AgLi3NaCl3Br2 (space group Imm2) by PBEsol (remark: doubtful: the cell and its end members may not have kept one structure) => mixing energy relative to Na4AgCl3Br2 and Li4AgCl3Br2 in the Immm structure 14.41 meV atom⁻¹